compound  system  theory  spin density integrated over the atom's Voronoi cell [electrons]
4H-SiC  O–Mg defect pair (O_C–Mg_Si), 4H polytype, charge -1, spin 1/2, on the hexagonal site of C and the quasi-cubic site of Si, about Cs symmetry, nucleus: Si with 3 C at 1.84 Å, with the most spin  DD-PBE0 on HSE06 geometries  0.339